crystal	system	method	remark	infrared intensity (per cell, field normal to the surface) [km/mol]
α-cristobalite SiO2(101) with 4.9 single silanols per nm²	band of the O-H stretch of weakly hydrogen-bonded OH bonded to Si (the lower in wavenumber of 2 such; 4 modes per cell) at the reacting site before the step O-H* + RuCpEt(CO)2 → O-Ru(C5H5)(CO)2* + C2H6, 1.6 nm² cell	PBEsol	not checked against measurements	57